Calculated properties

When an In atom (with a share of the trapped electrons; neighbours O at 2.13, 2.14, 2.21 and 2.24 Å; nearest metal In at 2.81 Å; 1.72 Å from the defect) at an O vacancy (charge 0; the missing O was bonded to 2 In and 1 Ga; nearest metals In at 1.7 Å, In at 1.8 Å, Ga at 2.2 Å, Ga at 2.9 Å and In at 3.4 Å) in amorphous InGaZnO<sub>4</sub> with a low mass density of 5.24 g cm⁻³ is calculated with LAK on r²SCAN geometries (remark: such values missed their lab check, which had only other elements; a learned potential made the glass), the C_Q(¹¹⁵In) is -173 MHz and the electric field gradient asymmetry parameter is 0.75.

When an In atom (bonded to 6 O; 3.81 Å from the defect) at an O vacancy holding one H (charge -1; as H on metal; the missing O was bonded to 2 In and 2 Zn; nearest metals Zn at 1.5 Å, In at 2.1 Å, In at 2.2 Å, Zn at 2.4 Å and In at 3.4 Å) in amorphous oxide with a metal composition of In:Ga:Zn = 2:1:1 is calculated with LAK on r²SCAN geometries (remark: such values missed their lab check, which had only other elements; a learned potential made the glass; it may ionize in a larger cell; metals trap two of the electrons, and in HSE06 such forms are almost never as stable as charge +1), the C_Q(¹¹⁵In) is -92 MHz.

We ran HSE06 on r²SCAN geometries on an In atom (bonded to 7 O; to 6 O without the defect; 3.94 Å from the defect) at interstitial H (charge -1; as H on metal; nearest metals Ga at 1.6 Å, In at 2.2 Å, Ga at 3.0 Å, Zn at 3.0 Å and Ga at 3.3 Å) in amorphous oxide with a metal composition of In:Ga:Zn = 2:3:1 (remark: such values missed their lab check, which had only other elements; a learned potential made the glass; usually not the lowest form at this charge; includes a lasting rearrangement of the glass) and found that its C_Q(¹¹⁵In) is -313 MHz.

We ran HSE06 on r²SCAN geometries on an In atom (with a share of the trapped electrons; neighbours O at 2.08, 2.09, 2.27 and 2.31 Å; nearest metal In at 2.83 Å; 2.79 Å from the defect) at interstitial H (charge -1; as a hydroxyl; nearest metals In at 2.6 Å, In at 2.7 Å, In at 2.8 Å, In at 2.8 Å and In at 3.1 Å) in amorphous In2O3 (remark: such values missed their lab check, which had only other elements; a learned potential made the glass; it may ionize in a larger cell; metals trap two of the electrons, and in HSE06 such forms are almost never as stable as charge +1; includes a lasting rearrangement of the glass) and found that its C_Q(¹¹⁵In) is 332 MHz and its electric field gradient asymmetry parameter is 0.80.

We ran LAK on r²SCAN geometries on an In atom (bonded to 5 O; to 6 O without the defect; 2.10 Å from the defect) at an O vacancy holding one H (charge -1; as H on metal; the missing O was bonded to 3 In; nearest metals In at 1.5 Å, In at 2.1 Å, In at 2.4 Å, Zn at 2.4 Å and In at 3.6 Å) in amorphous oxide of In and Zn in the atomic ratio 2:1 (remark: such values missed their lab check, which had only other elements; a learned potential made the glass; it may ionize in a larger cell; metals trap two of the electrons, and in HSE06 such forms are almost never as stable as charge +1; includes a lasting rearrangement of the glass) and found that its C_Q(¹¹⁵In) is -270 MHz.

When an In atom (bonded to 5 O at 2.10 to 2.23 Å) in amorphous oxide with a metal composition of In:Ga:Zn = 10:1:1 (pristine structure from quench run 4) is calculated with r²SCAN with semicore states (remark: such values missed their lab check, which had only other elements; a learned potential made the glass), the C_Q(¹¹⁵In) is -168 MHz.

We ran r²SCAN on an In atom (bonded to 6 O; 2.82 Å from the defect) at an O vacancy holding two H (charge +2; as one H on metal and a hydroxyl; the missing O was bonded to 3 In and 1 Zn; nearest metals In at 2.0 Å, Zn at 2.1 Å, In at 2.3 Å, In at 2.7 Å and Ga at 3.1 Å) in amorphous In-Ga-Zn oxide (In:Ga:Zn = 4:2:3) (remark: such values missed their lab check, which had only other elements; a learned potential made the glass) and found that its C_Q(¹¹⁵In) is -150 MHz and its electric field gradient asymmetry parameter is 0.19.

We ran LAK on r²SCAN geometries on an In atom (bonded to 5 O; 3.86 Å from the defect) at interstitial H (charge -1; as a hydroxyl; nearest metals In at 2.7 Å, In at 2.7 Å, In at 2.9 Å, In at 3.1 Å and Zn at 3.1 Å) in amorphous oxide of In and Zn in the atomic ratio 1:1 (remark: such values missed their lab check, which had only other elements; a learned potential made the glass; it may ionize in a larger cell; metals trap two of the electrons, and in HSE06 such forms are almost never as stable as charge +1; includes a lasting rearrangement of the glass) and found that its C_Q(¹¹⁵In) is 305 MHz.